compound; space group; method; B0 [GPa]
Hf2ZrRu3; P-3m1; DFT (r2SCAN); 204
AuAsO4; C2/c; DFT (r2SCAN); 28